First-principles data

- Sr₂CuO₃ (distrontium copper trioxide) in Immm, -1.5% biaxial strain in the (100) plane: BLYP density of states within about 0.2 eV of the Fermi level 0.115 states/eV per atom
- In2 Mo1 O6 in I-42m: DFT-PBEsol bulk modulus 146 GPa